v2-sregTM predicts that Y2NiPdSi (yttrium nickel palladium silicide) (space group Imm2) has a density of states within about 0.2 eV of the Fermi level of 0.728 states/eV per atom.

TASK gives BaMg2P2O8 (space group P-3) ((0001) in-plane biaxial strain of -3%) a mean electron effective mass of 0.55 electron masses.

AM05 predicts that Au3BiSe4 (gold bismuth selenide) (space group I-42m) has a density of states within about 0.2 eV of the Fermi level of 0.628 states/eV per atom.

HSE06 gives LiCu3ZrTe4 (lithium copper zirconium telluride) (space group P-43m) ([001], [110] shear strain component = +1.2%) an onset of strong absorption (10 per μm) of 2.873 eV, a reflectance at 589 nm of 24.84 %, a refractive index at 589 nm of 2.987, an extinction coefficient at 589 nm of 0.000, a refractive index at 193 nm of 2.087 and an extinction coefficient at 193 nm of 1.663.

r²SCAN gives NaRhF6 (sodium rhodium fluoride) (space group R-3) ((0001) in-plane biaxial strain of +0.5%) a density of states within about 0.2 eV of the Fermi level of 0.689 states/eV per atom, a spin polarisation near the Fermi level of -100 %, a largest spin moment on one atom of 1.231 μB and a mean in-plane stress, positive in tension of 0.092 GPa.

r²SCAN predicts that CoPt6In (space group P4/mmm) (remark: not the ground state) has a density of states within about 0.2 eV of the Fermi level of 0.767 states/eV per atom, a spin polarisation near the Fermi level of 4.49 % and a largest spin moment on one atom of 2.356 μB.

PET-OMat-S (machine-learned potential) gives Cs2NaLi2Br5 (cesium sodium lithium bromide) (space group C2/m) a volume of 34.0 Å³ per atom.

r²SCAN gives PtCo2CuRuAl5 (space group Cm) (-1.5% uniaxial strain along [010]) a longest distance from Al to its first shell of neighbours of 3.042 Å and a mean transverse strain of 0.456 %.